Computed values

PBEsol gives ordered ZnSe0.125Te0.875 [#115] a bulk modulus of 52 GPa.

r2SCAN gives TaTiSi [I4/mmm] (on the lattice of ZrTiSi) a mean density of states in a window of roughly ±0.2 eV centred on E_F of 0.642 states/eV per atom, an unscreened plasma energy in the basal plane of 4.126 eV, a direction-averaged ρλ of 14.74 10⁻¹⁶ Ω m², a resistivity–mean free path product in the basal plane of 11.93 10⁻¹⁶ Ω m² and a c-axis resistivity–mean free path product of 27.90 10⁻¹⁶ Ω m².

optB88-vdW gives Zr4Ag3In [#123] an E_form of -0.12 eV/atom.

HISS gives Ta5Al [#65] a mean density of states in a window of roughly ±0.2 eV centred on E_F of 0.785 states/eV per atom.